Simulation summary

| compound | system | method | remark | result |
|---|---|---|---|---|
| H-capped Si(110) surface, one H per top-layer Si atom | reaction Si-H* + SiH3(NiPr2) → Si-SiH3* + HNiPr2 (ligand exchange on a hydrogen-ended surface), 1.25 nm² slab cell | rev-vdW-DF2//r²SCAN+rVV10 | not checked against measurements | activation barrier from the adsorbed state 1.06 eV; saddle-point energy relative to the separated reactants 0.62 eV; Ea,rev (from adsorbed products) 0.88 eV; overall reaction barrier, maximum energy rise from any state to a subsequent state, including product desorption 1.06 eV |
| α-cristobalite SiO₂(101) terminated by 4.9 non-geminal single silanol groups per nm² | reaction O-La(C5H5)2* + O3 → O-La(C5H5)(C5H5O3)* (oxidant's insertion; following O-H* + LaCp3 → O-La(C5H5)2* + CpH; the grafted La is bonded to two O and two OH of the surface), 1.63 nm² slab cell | r²SCAN+rVV10 | not checked against measurements; one determinant describes ozone poorly; other bonds change too | forward barrier from an intermediate state 0.64 eV; saddle-point energy relative to the separated reactants -0.25 eV; reverse barrier relative to an intermediate state 0.66 eV |
| β-Si₃N₄(0001) with NH₂ and NH coverages of 6.0 and 6.0 nm⁻² | etch step (*N)2(*NH)SiH + HF(g) → (*N)2(*NH)SiF + H2(g) (HF replacing H), periodic slab with a lateral area of 1.50 nm² | HSE06-D3(BJ)//r²SCAN+rVV10 | r2SCAN+rVV10 missed its lab check on barriers | energy barrier from the adsorbed reactants to the transition state 1.87 eV |
| F/Ge(111) | reaction H(g) + F* → HF(g) (abstraction by a radical) at a surface Ge atom, 1.25 nm² slab cell | r²SCAN+rVV10 | this method missed its lab check on barriers | activation barrier from the adsorbed state 0.30 eV; saddle-point energy relative to the separated reactants 0.27 eV; Ea,rev (from adsorbed products) 2.05 eV; overall reaction barrier, maximum energy rise from any state to a subsequent state, including product desorption 0.45 eV |